Calculations on the (O_N–Fᵢ) defect complex in hexagonal GaN (charge +1, spin 1/2, about C1 symmetry, nucleus: N with 3 Ga at 1.89 to 1.95 Å, with the most spin) with HSE06 (remark: this charge is never the stable one) yield a nitrogen-14 hyperfine interaction tensor eigenvalue closest to zero of -6.78 MHz, a ¹⁴N A-tensor eigenvalue of intermediate magnitude of -6.94 MHz, an A(¹⁴N) principal value (largest in magnitude) of 111 MHz and a core spin-polarisation contribution to the ¹⁴N Fermi contact term of -40.0 MHz.
With r2SCAN+rVV10, we obtain for the polar Pca2₁ phase of HfO₂ with 6.25 cat.% Y and 6.25 cat.% Ta (no applied stress, random alloy modelled by one Hf₂₈Y₂Ta₂O₆₄ SQS, single-domain, axis convention: 1 the longest axis, 3 parallel to P on the fluorite-referenced branch) a clamped-ion term e33^(0) of 0.62 C/m2, an internal-strain term of e33 of -2.06 C/m2 and a C33 (clamped-ion) of 451 GPa.
With r2SCAN, we obtain for (111) cleavage with Ni replacing Cu atoms at the fracture plane in cubic Cu (space group Fm3̄m, cubic) (4.52 Ni atoms/nm² (1 per 4 primitive surface cells), charge-neutral supercell, cleaved between atomic layers 2.06 Å apart, Ni on the relaxed cleavage surface) a Bader charge on Ni of -0.10 e, a shortest nickel-copper distance of 2.447 angstrom and a Ni height above the topmost host atom of -0.08 angstrom.
With rev-vdW-DF2, we obtain for CCHC on the (0001) surface of ruthenium precovered with 3.9 oxygen atoms per nm² (in-plane cell area 1.02 nm²) (remark: this method missed its lab check on clean surfaces) a formation energy ΔE_f with respect to gaseous CH₄ and H₂ of 3.84 eV and a change in adsorption energy relative to the clean surface (positive = weaker binding) of 0.57 eV.
With r2SCAN+rVV10, we obtain for polar orthorhombic ZrO₂ (space group 29) with a cation-site Ce fraction of 6.25% ((111) growth plane, -2% biaxial strain, disorder represented by a single quasi-random Zr₃₀Ce₂O₆₄ supercell) a cell volume per cation of 33.64 Å^3, a ⟨δ_polar⟩ of the anions from fluorite sites of 0.288 angstrom and a mean in-plane stress (tensile positive) of -7.8 GPa.
With ωB97M-V//ωB97X-D3(BJ), we obtain for the gas-phase ion-pair formation e⁻ + GeO2 → GeO⁺ + O⁻ + e⁻ (remark: not checked against measurements; unsure, as CCSD(T) disagrees) a thermochemical reaction threshold ΔE(0 K) of 12.02 eV.
With optB88-vdW//rev-vdW-DF2, we obtain for C₂H₄_ads on rhodium (211) (remark: the same calculation in rev-vdW-DF2 missed its lab check on binding energies) a harmonic ΔG_ads at 200 °C, 10 Pa of -0.38 eV, a harmonic ΔG_ads at 300 °C, 10 Pa of -0.14 eV and a harmonic ΔG_ads at 400 °C, 10 Pa of 0.10 eV.
With HSE06 on r2SCAN+rVV10 geometries, we obtain for Ca-doped polar orthorhombic ZrO₂ (Pca2₁) with Ca on 3.12% of cation sites and charge-compensating vacancies on 1.56% of O sites ((111) film, equibiaxial strain +2%, one SQS realization (Zr₃₁CaO₆₃), lowest unconstrained path found for polarization switching in 32 f.u.) (remark: not checked against measurements) a ferroelectric switching energy barrier of 13.6 meV per formula unit.
Calculations on the reaction Al(CH3)2* + F* + CH4(g) → Al(CH3)3* + HF(g) at a top Al atom (originally bonded to 3 O and 3 F) on fluorinated α-Al₂O₃(0001) with 15.3 F/nm² (surface area of 1.37 nm² per cell) with rev-vdW-DF2//r2SCAN+rVV10 (remark: not checked against measurements) yield a ΔE of ligand uptake of 3.22 eV.
With r2SCAN (VASP), we obtain for hydrogen interstitial at a coherent twin boundary (CTB) lying on (111) in cubic GaP (space group F4̄3m, cubic) (rotation-type twin, total supercell charge +1) a Q_Bader(H), lowest-energy fault site of -0.5 e, a distance from H to its nearest P neighbour at the most energetically favourable site in the fault of 1.421 angstrom, a QTAIM charge of H at a site remote from the fault of -0.5 e and a shortest H–P bond length far from the fault of 1.419 angstrom.
With ωB97M-V/SMD//B3LYP-D4, we obtain for the aqueous cleavage of the Si-O bond of Si(CH3)3-OSiH3 (a cluster model of a low-k organosilicate) by water (helped by H2SO4) (3 further explicit waters, etchant at 1 mol/L, its parts already together, associative path) (remark: this method missed its lab check) a G(reactant complex) − G(separated reactants) at 25 °C of 25.5 kJ mol⁻¹, a relative Gibbs energy of TS1 (Si-O bond forming and H transfer, 25 °C, separated reactants taken as zero) of 87.3 kJ mol⁻¹, a ΔG(INT) vs. separated reactants (adduct, 25 °C) of 81.5 kJ mol⁻¹, a Gibbs energy of the Si–O cleavage/H-transfer transition state TS2 at 25 °C relative to the reactants at infinite separation of 82.3 kJ mol⁻¹ and a Gibbs free energy of the product complex relative to the separated reactants at 25 °C of 36.2 kJ mol⁻¹.
Calculations on the initial uptake of bis(ethylcyclopentadienyl)ruthenium after the inhibitor pyrrole (100 Pa; a full layer wherever it stays) on bare Cu(111) vs. methylated amorphous SiO₂ standing in for SiOCH, σ(Si-CH₃) = 2.8 nm⁻², σ(OH) = 1.4 nm⁻² (precursor pressure at the surface 10 Pa) with transition-state theory on rev-vdW-DF2//r2SCAN+rVV10 (no better than guessing on published processes) (remark: this method missed its lab check on sticking probabilities; first steps on ideal surfaces, not a film's selectivity; one patch of a glass that a learned potential made; the limits are for a further step that takes 1 s or no time; the slab may have a lower form; this approach missed its lab check on selectivity; uptake on Cu(111) is rough; uptake on SiOCH may be too high) yield a lower limit of log10 of the uptake-rate ratio Cu(111)/SiOCH at 150 °C of 12.1, a lower limit of log10 of the uptake-rate ratio Cu(111)/SiOCH at 250 °C of 11.2, a lower limit of log10 of the uptake-rate ratio Cu(111)/SiOCH at 350 °C of 8.9, an upper limit of the log10 uptake-rate ratio Cu(111)/SiOCH at 150 °C of 17.2, an upper limit of the log10 uptake-rate ratio Cu(111)/SiOCH at 250 °C of 13.0 and an upper limit of the log10 uptake-rate ratio Cu(111)/SiOCH at 350 °C of 10.4.
Calculations on an O atom (of a hydroxyl; neighbours Ga at 1.92 Å (which has 4 O), Zn at 2.17 Å (4 O), In at 2.19 Å (6 O); H at 0.989 Å; 0.99 Å from the defect) at interstitial H (charge +1; as a hydroxyl; nearest metals Ga at 2.4 Å, Zn at 2.6 Å, Ga at 2.6 Å, In at 2.7 Å and In at 2.7 Å) in amorphous InGaZnO4 (cooled at 270 K/ps) with r2SCAN (remark: not checked against measurements; a learned potential made the glass; without the cell's charged background, about 0.2 eV higher per unit of positive charge; with the core hole its sign may differ) yield an initial-state oxygen 1s core-electron binding energy minus its mean value in the film without defects of 1.13 eV and an initial-state O 1s core-level binding energy shift relative to the same atom in the defect-free structure of 1.54 eV.
With r2SCAN, we obtain for an O atom (neighbours Ga at 1.85 Å (which has 4 O), Ga at 1.87 Å (4 O), Zn at 2.09 Å (3 O); 3.16 Å from the defect) at an O vacancy (charge 0; the missing O was bonded to 1 In, 1 Ga and 2 Zn; nearest metals Zn at 1.6 Å, Ga at 1.8 Å, Zn at 1.8 Å, In at 2.9 Å and Zn at 3.4 Å) in amorphous In-Ga-Zn oxide (In:Ga:Zn = 2:1:2) (remark: such values missed their lab check; a learned potential made the glass) a nuclear quadrupole coupling constant C_Q of ¹⁷O of 5.24 MHz and an EFG asymmetry parameter η of 0.17.
Calculations on SrIrIn4 (space group Pmma) (axes b < c < a) with r2SCAN yield a length of lattice vector a of 8.696 angstrom, a b-axis lattice constant of 4.344 angstrom and a cell length c of 7.699 angstrom.
Calculations on dissolved Co in TaSi2 (space group P6222) (rich limits set by the pure elements or spontaneous vacancies, ignoring other compounds) with r2SCAN (remark: this method missed its lab check; this route is in doubt) yield a Q (V_Ta mechanism, equilibrium, Ta-rich, from the most stable site) of 10.62 eV and an activation energy for Ta-vacancy-mediated diffusion at equilibrium under Si-rich conditions, referenced to the most stable site of 7.21 eV.